Formula  Space group  Case  Method  Remark  Result
orthorhombic Ca$_5$Pd$_2$Ge  Fmmm  Ni$_{Pd}$ center, 1 in 8  HSEsol  -  density of states within about 0.4 eV of the Fermi level 0.434 states/eV per atom
triclinic Ta$_2$W$_3$S$_{10}$  P1  -  DFT (PBEsol)  -  density of states within about 0.4 eV of the Fermi level 0.329 states/eV per atom
VIr3  Pm-3m  -  HSE12s  -  density of states within about 0.4 eV of the Fermi level 0.349 states/eV per atom
Mg4Au2Sn  R-3m  neutral Mg vacancy (11-fold site), 28-atom cell, from the pure elements  DFT (PBEsol)  -  formation energy 0.70 eV
rhombohedral Al$_7$P$_2$As$_3$Sb$_2$  R3m  neutral V$_{Al}$ center (site 4 of 7), 56-atom cell, from the pure elements  rMS-RPBEl  doubtful: it includes the strain energy of another functional's geometry  formation energy 3.82 eV
rhombohedral Zn$_3$Al$_3$Ga$_2$  R$\bar{3}$m  -  DFT-LDA  -  formation energy 0.05 eV/atom
tetragonal Ba$_2$IrPtGe  P4/nmm  neutral V$_{Ir}$ center, 30-atom cell, from the pure elements  r2SCAN meta-GGA  -  formation energy 1.26 eV
hexagonal NaICl$_2$  P6$_3$/mmc  (10$\bar{1}$0) face, 11.4 Å film  HSE06 hybrid DFT  -  computed smallest direct gap 2.590 eV